Calculated properties

r²SCAN run on zinc-blende BP (No. 216), Pb on the B site finished: nearest-neighbor Pb-P distance (charge state +1) = 2.35 Å, displacement of Pb from the lattice site in charge state +1 = 0.08 Å, nearest-neighbor Pb-P distance (charge state 0) = 2.37 Å, displacement of Pb from the lattice site in charge state 0 = 0.10 Å